DFT results

We ran WC on hexagonal La2AuZnSi2 (P-6m2) and found that its density of states within about 0.2 eV of the Fermi energy is 0.864 states/eV per atom.

We ran r²SCAN+D3(BJ)-ATM on orthorhombic PtGe (+3% biaxial strain in the (001) plane) and found that its density of states within about 0.2 eV of the Fermi energy is 0.228 states/eV per atom, its strain-induced change in total energy is 20.52 meV atom⁻¹ and its average in-plane stress (tensile positive) is 6.472 GPa.

We ran LDA on orthorhombic ZrTaO4F (P222_1) and found that its computed band gap is 3.14 eV.

We ran MACE-MPA-0+D3(BJ) (machine-learned potential) on Ge2BiSbSe6 (R3) and found that its compression modulus is 22 GPa.